## ZrTa2C3 [P-3m1, #164], Ti_Zr defect, 1 in 4
vdW-DF-cx results
density of states within about 0.4 eV of the Fermi level: 0.311 states/eV per atom

## LiTi3S6 [P-3m1], Hf substituting for Ti (site 2 of 2), 1 in 9
r2SCAN results
remark: doubtful
density of states within about 0.4 eV of the Fermi level: 0.338 states/eV per atom

## Au2CuSn3 [P-3m1, #164], Sb_Sn defect (site 1 of 3), 16.7% Sb
PBEsol results
density of states within about 0.4 eV of the Fermi level: 0.391 states/eV per atom

## Cu2NF [P-4m2, #115]
PBE results
density of states within about 0.4 eV of the Fermi level: 0.355 states/eV per atom

## WVSe2Te2 [P-6m2, #187], As_Te defect, 1 in 8
rVV10 results
density of states within about 0.4 eV of the Fermi level: 0.423 states/eV per atom
spin polarisation near the Fermi level: -5.59 %
net spin moment of the cell: 2.737 μB
largest spin moment on one atom: 0.681 μB

## SnPtSSe3 [P3m1, #156], neutral Cu_i defect, 24-atom cell
vdW-DF-cx results
density of states within about 0.4 eV of the Fermi level: 0.233 states/eV per atom

## PtSSe [P2/m, #10]
PBE+D3(BJ) results
density of states within about 0.4 eV of the Fermi level: 0.193 states/eV per atom

## TaNbCr4 [F-43m], Zr substituting for Ta, 1 in 4
optB88-vdW results
density of states within about 0.4 eV of the Fermi level: 1.087 states/eV per atom